Simulation summary

| Formula | Space group | System | Theory | Density of electronic states g(E) within roughly 0.4 eV on either side of the Fermi level [states/eV per atom] |
|---|---|---|---|---|
| MgScSe2 | P-3m1 | neutral Sc self-interstitial, 36-atom cell | HSE06 | 0.345 |